First-principles data

When HfPdCdZn (Pmmm, no. 47) is calculated with DFT (PBE) (remark: doubtful: the average over energy may be far from the value at the Fermi level itself, and can even change the other way), the electronic DOS in a window of about ±0.4 eV centered on the Fermi energy is 0.584 states/eV per atom.